| crystal | symmetry | case | method | substitution energy E<sub>sub</sub> [eV] |
|---|---|---|---|---|
| orthorhombic CaGe<sub>4</sub>Rh<sub>4</sub>Y | Cmmm | Co on the Rh site, substitution level 1/12 | DFT-PBEsol | 0.80 |